diamond cubic Si [Fd-3m], C on Si's site next to Ga on Si's site, charge -1, C3v symmetry / RPBE at r²SCAN's lattice / mean C–Si distance over 3 neighbors of the defect C atom in a 64-site cell with one k-point 1.979 Å
alpha-quartz SiO<sub>2</sub> [P3<sub>2</sub>21], C<sub>O</sub>–Na<sub>i</sub> pair, charge -1, C1 symmetry / RPBE at r²SCAN's lattice / interatomic distance d_C–Si from the defect C, averaged over 3 adjacent Si atoms 1.754 Å
sinoite (Si<sub>2</sub>N<sub>2</sub>O), point defect C<sub>N</sub>, charge -1, C1 symmetry / DFT (r2SCAN) / interatomic distance d_C–Si from the defect C, averaged over 3 adjacent Si atoms 1.738 Å / net integrated spin magnetization 0 μ_B
β-Si<sub>3</sub>N<sub>4</sub>, point defect C<sub>N</sub>, charge 0, C3h symmetry / PBEsol at r²SCAN's lattice / interatomic distance d_C–Si from the defect C, averaged over 3 adjacent Si atoms 1.804 Å